Computed values

PdIrSrSi2 (I-4m2) by r2SCAN → absorption cross section per unit volume of a small sphere in water from 400 to 700 nm 24 μm²/μm³, absorption cross section per unit volume of a small sphere in water from 700 to 1350 nm 6.9 μm²/μm³
Ca4LaAg5 (P4/mmm) by r2SCAN → absorption cross section per unit volume of a small sphere in water from 400 to 700 nm 42 μm²/μm³, absorption cross section per unit volume of a small sphere in water from 700 to 1350 nm 6.9 μm²/μm³
AgIrMg4 (C2/m) by r2SCAN → absorption cross section per unit volume of a small sphere in water from 400 to 700 nm 17 μm²/μm³, absorption cross section per unit volume of a small sphere in water from 700 to 1350 nm 5.6 μm²/μm³
LaCu2Zn (R3m) by r2SCAN → absorption cross section per unit volume of a small sphere in water from 400 to 700 nm 24 μm²/μm³, absorption cross section per unit volume of a small sphere in water from 700 to 1350 nm 4.6 μm²/μm³
HfCo4Rh (F-43m) by r2SCAN → absorption cross section per unit volume of a small sphere in water from 400 to 700 nm 12 μm²/μm³, absorption cross section per unit volume of a small sphere in water from 700 to 1350 nm 3.5 μm²/μm³
La6As2Te3S (C2/m) by r²SCAN+rVV10 → absorption cross section per unit volume of a small sphere in water from 400 to 700 nm 9.5 μm²/μm³, absorption cross section per unit volume of a small sphere in water from 700 to 1350 nm 21 μm²/μm³
FeZn3 (P63/mmc) by r2SCAN → absorption cross section per unit volume of a small sphere in water from 400 to 700 nm 13 μm²/μm³, absorption cross section per unit volume of a small sphere in water from 700 to 1350 nm 4.6 μm²/μm³
AgPd2Se4 (Fd-3m) by r2SCAN → absorption cross section per unit volume of a small sphere in water from 400 to 700 nm 18 μm²/μm³, absorption cross section per unit volume of a small sphere in water from 700 to 1350 nm 5.8 μm²/μm³
MgNiAl5 (P4/mmm) by r2SCAN → absorption cross section per unit volume of a small sphere in water from 400 to 700 nm 9.8 μm²/μm³, absorption cross section per unit volume of a small sphere in water from 700 to 1350 nm 2.9 μm²/μm³
Al4Zn3PdY2 (P-4m2) by r2SCAN → absorption cross section per unit volume of a small sphere in water from 400 to 700 nm 15 μm²/μm³, absorption cross section per unit volume of a small sphere in water from 700 to 1350 nm 6.3 μm²/μm³
6H-RuBaO3 by r2SCAN → absorption cross section per unit volume of a small sphere in water from 400 to 700 nm 6.9 μm²/μm³, absorption cross section per unit volume of a small sphere in water from 700 to 1350 nm 19 μm²/μm³
MoNb2B6 (P6/mmm) by r2SCAN → absorption cross section per unit volume of a small sphere in water from 400 to 700 nm 16 μm²/μm³, absorption cross section per unit volume of a small sphere in water from 700 to 1350 nm 3.0 μm²/μm³
Ga2PdIrSr (P4/nmm) by r2SCAN → absorption cross section per unit volume of a small sphere in water from 400 to 700 nm 22 μm²/μm³, absorption cross section per unit volume of a small sphere in water from 700 to 1350 nm 5.7 μm²/μm³
Zn3Hf3C (Fd-3m) by r2SCAN → absorption cross section per unit volume of a small sphere in water from 400 to 700 nm 17 μm²/μm³, absorption cross section per unit volume of a small sphere in water from 700 to 1350 nm 4.9 μm²/μm³
CuFeZr2 (Fm-3m) by r2SCAN → absorption cross section per unit volume of a small sphere in water from 400 to 700 nm 15 μm²/μm³, absorption cross section per unit volume of a small sphere in water from 700 to 1350 nm 6.4 μm²/μm³
InIr2RhMg2Y3 (Amm2) by r2SCAN → absorption cross section per unit volume of a small sphere in water from 400 to 700 nm 16 μm²/μm³, absorption cross section per unit volume of a small sphere in water from 700 to 1350 nm 4.8 μm²/μm³